Simulation summary

Al₈PAs₅Sb₂ in Pm, no. 6, neutral As-on-Al antisite (As_Al) (site 2 of 8), 48 atoms per supercell, pure elements as reference by hybrid DFT (HSE06) (remark: doubtful: it includes the strain energy of another functional's geometry) → defect formation energy 2.68 eV
Pd₉WMg₂ in P4/mmm, no. 123, neutral W-on-Mg antisite (W_Mg), 48 atoms per supercell, pure elements as reference by DFT-PBEsol → defect formation energy 0.82 eV
Ta₂Hf₃C₅ in C2/m, no. 12, neutral Hf-on-Ta antisite (Hf_Ta), 30 atoms per supercell, pure elements as reference by r2SCAN+D3(BJ)-ATM → defect formation energy -0.75 eV
ScY₂MgC in P4/mmm, no. 123, neutral Mg-on-Sc antisite (Mg_Sc), 40 atoms per supercell, pure elements as reference by hybrid DFT (HSE06) (remark: doubtful: it includes the strain energy of another functional's geometry) → defect formation energy 1.03 eV
Pd₉Zr₂Ge in P4/mmm, no. 123, neutral Ge-on-Pd antisite (Ge_Pd) (site 2 of 4), 24 atoms per supercell, pure elements as reference by SevenNet-0 (machine-learned potential) → defect formation energy 0.39 eV
La8AgGa2 in P-1, neutral La vacancy (8-fold site), 33-atom cell, from the pure elements by DFT (LDA) (remark: doubtful: it includes the strain energy of another functional's geometry) → defect formation energy 0.77 eV
PdRb₂H₆ in Fm3̄m, no. 225, neutral missing H atom (V_H), 36 atoms per supercell, pure elements as reference by DFT-PBEsol → defect formation energy 1.10 eV
CuNi₄Y₂As₃ in P4̄m2, no. 115, neutral missing Ni atom (V_Ni) (site 2 of 3), 30 atoms per supercell, pure elements as reference by hybrid DFT (HSE06) (remark: doubtful: it includes the strain energy of another functional's geometry) → defect formation energy 0.79 eV
SnCu₂SrSb₂ in P3̄m1, no. 164, neutral missing Cu atom (V_Cu), 24 atoms per supercell, pure elements as reference by BEEF-vdW (remark: doubtful: it includes the strain energy of another functional's geometry) → defect formation energy 0.01 eV
Ga₂Mg₃GeO₈ in Cm, no. 8, neutral missing O atom (V_O) (site 4 of 8), 28 atoms per supercell, pure elements as reference by vdW-DF-cx (remark: doubtful: it includes the strain energy of another functional's geometry) → defect formation energy 5.88 eV
MgPtAl in Pnma, neutral Pt vacancy, 24-atom cell, from the pure elements by hybrid DFT (HSE06) (remark: doubtful: it includes the strain energy of another functional's geometry) → defect formation energy 3.23 eV
Al₃Fe₂Ca in Cmcm, no. 63, neutral missing Al atom (V_Al) (8-fold site), 24 atoms per supercell, pure elements as reference by hybrid DFT (HSE06) (remark: doubtful: it includes the strain energy of another functional's geometry) → defect formation energy 1.74 eV